hybrid DFT (HSE06) predicts that a (001) film of Nb2Co7 (about 12 Å thick, with Cu for the outermost Co) has a net magnetic moment of 0.9 μB/atom.
DFT-PBEsol gives a (100) film of Sc7 Y3 (slab thickness ca. 8 Å, Miller indices {110} in the underlying cubic lattice, Ti substitution at the outermost Sc positions) a net magnetic moment of 0.2 μB/atom.